DFT results

Ta4WC4 in I4/m by r2SCAN meta-GGA → bulk modulus 307 GPa
Cu2ZnSnTe3Se in Cm by r2SCAN+rVV10 → bulk modulus 57 GPa
MnCr2O6 in P42/mnm by r2SCAN meta-GGA → bulk modulus 256 GPa
KCu3Se2 in P-3m1 by r2SCAN meta-GGA → bulk modulus 20 GPa
Bi2MgO6 in P-31m by r2SCAN+rVV10 → bulk modulus 57 GPa
SrZr4N5 in C2/m by r2SCAN meta-GGA → bulk modulus 204 GPa
Ba3BiO5 in C2/m by r2SCAN+rVV10 → bulk modulus 82 GPa
Ni2IrPd7 in P4/mmm by r2SCAN meta-GGA → bulk modulus 199 GPa
SrPbSe2 in R-3m by r2SCAN+rVV10 → bulk modulus 50 GPa
YNb2C3 in P63/mmc by r2SCAN meta-GGA → bulk modulus 232 GPa
CaB2O4 in Pbcn by r2SCAN+rVV10 → bulk modulus 88 GPa
GaAsO4 in Pnma by r2SCAN+rVV10 → bulk modulus 105 GPa
RbAg2AsS4 in P3121 by r2SCAN+rVV10 → bulk modulus 42 GPa
(SF6)(F2) in P-1 by r2SCAN+rVV10 → bulk modulus 10 GPa
Mn4Si3P in R3 by r2SCAN meta-GGA → bulk modulus 186 GPa
Ta4SbSe in Pmma by r2SCAN meta-GGA → bulk modulus 55 GPa